First-principles data

compound, case, theory, remark, result
"free-standing ZrO2 slab (parent phase: polar orthorhombic Pca21, orientation: (111), cation layers: 6)", "Ps ∥ c, OH⁻-covered positive face and H⁺-covered negative face (1 each), 2 Al on Zr and 1 V_O per 46 Å² cell, dopants in the surface cation layer under the OH⁻", r2SCAN on r2SCAN+rVV10 geometries, not checked against measurements; includes a lasting rearrangement of the host; sensitive to the arrangement of H, change in vacuum-level offset upon doping (positive-polarization face minus negative-polarization face) 0.76 eV
"t-Hf0.5Zr0.5O2 (101) slab in vacuum (P42/nmc, 6 cation layers)", "indexed on a 3.6 × 3.6 × 5.2 Å cell, Hf and Zr in alternate planes, with 2 H2O taken up on each face, doped with 1 Si for Hf per 45 Å² cell, dopants in the outermost cation layer at the face with the higher vacuum level before doping", LDA on r2SCAN+rVV10 geometries, not checked against measurements; sensitive to the arrangement of H, "doping-induced shift in the vacuum-level offset (high-E_vac side minus low-E_vac side, as assigned before doping) -0.21 eV"
"free-standing Hf0.5Zr0.5O2 slab (parent phase: polar orthorhombic Pca21, orientation: (111), cation layers: 6)", "polar axis c, Hf and Zr in alternate planes, with 1 × (OH⁻ added on the positive face and H⁺ added on the negative face), doped with 2 Gd for Hf and 1 O vacancy per 45 Å² cell, dopants in the outermost cation layer at the polarization's negative face", r2SCAN+rVV10, not checked against measurements; includes a lasting rearrangement of the host; sensitive to the arrangement of H, change in vacuum-level offset upon doping (positive-polarization face minus negative-polarization face) 0.77 eV